A vanadium-on-S substitution in KCrS2O8 (P-3) (1 in 6) was studied in HSE06, where its calculated widest DOS gap near the Fermi level EF equals 3.605 eV, its calculated ε(lowest unoccupied) − ε(highest occupied) equals 0.952 eV, its total spin magnetic moment of the cell equals 8 μ_B and its largest single-site spin moment (m_max) equals 2.390 μ_B. Within BEEF-vdW, a neutral Zr vacancy (site 3 of 3) in HfZr3Sb2As2 (P3m1) (32-atom cell, from the pure elements) (remark: doubtful: it includes the strain energy of another functional's geometry) is found to have a formation energy of 2.5 eV. Within rVV10, a 2D slab of YInSe3 (P3m1) (1 layer) is found to have a calculated electronic band gap of 0.3 eV. An As-on-Te substitution (As_Te) in Mg3Se2Te (Cc) (1 in 8) was studied in PBEsol, where its substitutional energy equals 2.1 eV.